Simulation summary

formula & case & method & remark & top optical phonon [cm⁻¹] \\
\hline
beta-TiCu$_{3}$ & uniaxial [100] strain of -1.5%, laterally clamped & EAM (force field) & without LO-TO splitting & 300 \\